We ran rev-vdW-DF2 on WMoSeTe<sub>3</sub> (#156) (+1% biaxial strain in the (0001) plane) and found that its strain along the (0001) plane normal is -0.490 %.

We ran SevenNet-l3i5 (machine-learned potential) on Pt<sub>10</sub>In<sub>2</sub>CSe (#47) and found that its cell volume per atom is 16.2 A^3/atom.

We ran PET-OMat-S (machine-learned potential) on CoPtPd<sub>2</sub>Si<sub>4</sub> (#6) and found that its lowest zone-centre optic mode frequency (negative when imaginary) is 78.60 1/cm.

We ran PBE+SOC on δ-niobium nitride (on the lattice of ZrN) and found that its mean density of states in a window of roughly ±0.2 eV centred on E<sub>F</sub> is 0.599 states/eV per atom and its average Fermi velocity is 7.071 10⁵ m/s.

When TiMoS<sub>4</sub> (#187) (-4.5% biaxial strain in the (0001) plane) is calculated with GFN1-xTB (tight binding) (remark: doubtful: it relaxed to a cell whose proportions differ from the given one's by over 8%), the cell volume per atom is 16.3 A^3/atom.

We ran DFT (r2SCAN) on Sc2AlP3 (P-6m2) (at 5 GPa) and found that its mean density of states in a window of roughly ±0.2 eV centred on E<sub>F</sub> is 0.158 states/eV per atom.

We ran DFT (LDA) on sodium tetrabromoaluminate (NaAlBr<sub>4</sub>) (#65) and found that its theoretical lowest direct bandgap is 1.873 eV.

When ordered Si<sub>0.625</sub>Ge<sub>0.375</sub> (#215) (-1.5% uniaxial strain along [110]) is calculated with GFN1-xTB (tight binding), the cell volume per atom is 22.7 A^3/atom.

When ordered GeS<sub>0.125</sub>Se<sub>0.875</sub> (#6) is calculated with HSE06@PBE, the theoretical energy band gap is 1.27 eV.

When GeSi11 (P-4m2) is calculated with DFT-PBE, the cell volume per atom is 20.7 A^3/atom.

When a freestanding sheet of niobium diselenide (NbSe<sub>2</sub>) (-2.4% biaxial strain in its plane) is calculated with DFT-PBEsol, the mean density of states in a window of roughly ±0.2 eV centred on E<sub>F</sub> is 0.877 states/eV per atom, the elastic strain energy is 16.70 meV/atom and the average in-plane stress (tensile positive) is -3.259 N/m.

We ran DFT-PBE on Cu<sub>3</sub>Mn<sub>3</sub>BiSb<sub>2</sub> (#156) and found that its mean density of states in a window of roughly ±0.2 eV centred on E<sub>F</sub> is 0.504 states/eV per atom, its spin polarization near E<sub>F</sub> is -28.49 % and its largest local spin magnetic moment μ<sub>spin</sub> is 3.872 μB.